Calculated properties

## Ag$_2$HgSnS$_4$ (space group I$\bar{4}$2m), uniaxial strain ∥ [001]: -1%
DFT-PBEsol results
energy relative to the unstrained cell: 0.193 meV/atom
uniaxial stress, positive in tension: -0.256 GPa